| crystal | symmetry | case | functional | remark | result |
|---|---|---|---|---|---|
| amorphous 3:1:1 indium-gallium-zinc oxide | - | O atom (bonded to 1 In and 2 Ga; 3.64 Å from the defect) at interstitial H (charge -1; as H on metal; nearest metals Ga at 1.8 Å, In at 1.9 Å, Zn at 3.0 Å, In at 3.4 Å and In at 3.4 Å) | HSE06 on r2SCAN geometries | such values missed their lab check; a learned potential made the glass; usually not the lowest form at this charge | quadrupole coupling C_Q of ¹⁷O 4.95 MHz |
| Al(CH3CH(CH2)CH3)3 adsorbed on Al/Sc-terminated Al3Sc(111) precovered with 2.0 acac per nm² | - | 2.03 nm² cell, acac: acetylacetonate | optB88-vdW//rev-vdW-DF2 | the same calculation in rev-vdW-DF2 missed its lab check on clean surfaces; it binds differently on the clean surface | change in adsorption energy from the clean surface (positive if weaker) 0.39 eV |
| ZrSi2 | Cmcm | zinc incorporated on the zirconium sublattice | r²SCAN | not checked against measurements | solution energy (against bulk Zn and bulk Zr) 4.23 eV |
| gaseous InMe2(NiPr2) | - | name: (diisopropylamido)dimethylindium | G0W0@ωB97X-D3(BJ)//ωB97X-D3(BJ) | not checked against measurements | binding energy of occupied level 14 (counted from the highest, with levels of like energy grouped) 19.5 eV; binding energy of occupied level 15 (counted from the highest, with levels of like energy grouped) 21.4 eV; binding energy of occupied level 16 (counted from the highest, with levels of like energy grouped) 22.1 eV; binding energy of occupied level 17 (counted from the highest, with levels of like energy grouped) 22.4 eV; binding energy of occupied level 18 (counted from the highest, with levels of like energy grouped) 23.6 eV; binding energy of occupied level 19 (counted from the highest, with levels of like energy grouped) 23.7 eV |
| amorphous In-Ga-Zn oxide (In:Ga:Zn = 1:4:1) | - | O atom (bonded to 1 In, 1 Ga and 1 Zn; 2.57 Å from the defect) at interstitial H (charge +1; as a hydroxyl; nearest metals Ga at 2.4 Å, Ga at 2.6 Å, In at 2.6 Å, Zn at 2.8 Å and In at 3.3 Å) | r²SCAN | such values missed their lab check; a learned potential made the glass; includes a lasting rearrangement of the glass | quadrupole coupling C_Q of ¹⁷O -4.30 MHz; field-gradient asymmetry η 0.68 |
| cubic Y2O3 | Ia-3 | native oxygen interstitial paired with zirconium incorporated on the yttrium sublattice, charge 0, spin 1/2, on the Y site with 6 O at a mean 2.28 Å, about C1 symmetry, nucleus: O with 1 Zr at 2.12 Å, 1 O at 2.17 Å and 3 Y at 2.30 to 2.52 Å, part of the defect and with the most spin | PBEsol on HSE06 geometries | this charge is never the stable one | isotropic ¹⁷O hyperfine coupling a -34.7 MHz; axial ¹⁷O hyperfine coupling b (A∥ = a + 2b) -78.4 MHz; quadrupole coupling eQVzz/h of ¹⁷O -8.48 MHz; net spin on the atom (in its Voronoi cell) 0.510 electrons |
| bare monoclinic HfO2(-111) | - | C atom (in C6H18N3Sn; bonded to 3 H and N; C-N 1.47 Å; one of 5 alike) of the adsorbed product of the step Sn(NMe2)4 → Sn(NMe2)3* + NMe2*, coverage 0.76 per nm² | PBEsol ΔSCF on r2SCAN+rVV10 geometries | not checked against measurements; the product may have lower forms | core-level C 1s binding-energy shift (relative to C bonded to 3 H and N in gaseous Sn(NMe2)4) 0.16 eV |
| amorphous indium gallium oxide with an atomic In:Ga ratio of 1:5 | - | O atom (bonded to 2 In and 1 Ga; 3.84 Å from the defect) at interstitial H (charge -1; as H on metal; nearest metals Ga at 1.5 Å, Ga at 2.2 Å, Ga at 2.6 Å, Ga at 3.2 Å and Ga at 3.3 Å) | r²SCAN | such values missed their lab check; a learned potential made the glass; usually not the lowest form at this charge | quadrupole coupling C_Q of ¹⁷O -3.04 MHz; field-gradient asymmetry η 0.84 |